Calculated properties

NiV2(PO4)3 in P-1 was studied in r2SCAN+U, where its valence band effective density of states Nv at room temperature equals 2.3e+20 per cm³, its VB1–VB2 splitting in the spin channel of the VBM equals 0.06 eV and its separation of the valence-band edges of the two spin channels equals 1.86 eV.

PbF4 in I4/mmm, No. 139 was studied in r2SCAN+rVV10, where its mean Bader effective charge QB of Pb equals 2.55 e and its mean Bader effective charge QB of F equals -0.64 e.

Rb3Zn2CoF9 in P-3m1, No. 164 was studied in r2SCAN+U, where its E_f equals -2.78 eV/atom.

Tl2PbRh2O6 in C2/m, No. 12 was studied in r2SCAN with spin–orbit coupling, where its SOC-induced valence-band spin splitting equals 0.00 meV, its valence-band spin-splitting coefficient α equals 0.00 eV Å, its conduction-band spin splitting equals 0.00 meV and its linear spin-splitting coefficient of the conduction band equals 0.00 eV Å.